Computed values

Ta<sub>2</sub>WZrSe<sub>8</sub> [P-6m2]
functional: rev-vdW-DF2
mean density of states in a window of roughly ±0.4 eV centred on E<sub>F</sub>: 0.472 states/eV per atom

C<sub>2</sub>H<sub>8</sub>IN [C2/m]
functional: optB88-vdW
remark: doubtful
harmonic mean of the directional hole effective masses: 1.727 m₀

C<sub>4</sub>H<sub>5</sub>N<sub>3</sub>O<sub>2</sub> [P1], uniaxial strain ε = +1.5% along [100]
functional: HSE06+D3
calculated minimum direct band gap: 3.364 eV
harmonic mean of the directional hole effective masses: 1.574 m₀

CrRhPtPd [P4mm]
functional: DFT-PBEsol
formation energy from the elements: -0.16 eV per atom

Pd3Ag2 [P4/mmm], +2% biaxial strain in the (001) plane, other dimensions held
functional: DFT-HSE06
calculated bandgap: 0.00 eV

KFeO3 [R-3]
functional: MACE-MPA-0+D3(BJ) (machine-learned potential)
frequency of the lowest Γ-point optical mode (negative values denote imaginary frequencies): 118.3 cm-1

W<sub>2</sub>CoAl<sub>3</sub> [R-3m], +3% biaxial strain in (0001), no Poisson relaxation
functional: DFT-PBEsol
mean density of states in a window of roughly ±0.2 eV centred on E<sub>F</sub>: 0.319 states/eV per atom
E(ε) − E(0): 33.47 meV atom⁻¹
average in-plane normal stress (+ tensile, − compressive): 12.41 GPa

CrPt2Al [P4/mmm]
functional: DFT-r2SCAN
crystallographic density D<sub>x</sub>: 13.32 g/cm3
average nearest-neighbour interatomic distance: 2.709 Å
lattice parameter a: 3.998 Å
cell length c: 3.658 Å
average Al-site bond length (12 nearest neighbors): 2.749 Å